With DFT-PBE, we obtain for ArCaSiF6 (F-43m, #216) a formation energy of -3.00 eV per atom.